DFT results

We ran r²SCAN on CdPb4S5 in I4/mmm (+2% strain applied along the [100] axis) and found that its calculated band gap is 0.87 eV.
When MgSc2Te4 in Ama2 is calculated with PBEsol, the G_H is 4.66 GPa, the E_VRH is 12.89 GPa, the Hill-averaged Poisson ratio is 0.383, the longitudinal sound velocity v_l (polycrystalline) is 2.419 km s⁻¹ and the S-wave velocity of the polycrystalline material is 1.053 km s⁻¹.